First-principles data

Be₃ZnTeS₃ in #160 was studied in B1WC, where its calculated band-gap energy equals 2.39 eV.